DFT results

crystal & space group & theory & direct absorption onset at α = 1 μm⁻¹ [eV] & calculated E_onset − E_g [eV] & direct absorption onset at α = 10 μm⁻¹ [eV] & direct absorption coefficient at 589 nm [per μm] & ideal PCE at 0.5 μm absorber thickness (direct transitions only) [%] \\
\hline
Cs3Rb4NaBr8 & R-3m, No. 166 & r2SCAN+rVV10 shifted to the HSE06 gap & 5.31 & 0.02 & 6.18 & 0.00 & 0.0 \\
Fr4AuCl3 & Cmmm & r2SCAN+rVV10 shifted to the HSE06 gap & 3.91 & 0.28 & 4.01 & 0.00 & 0.1 \\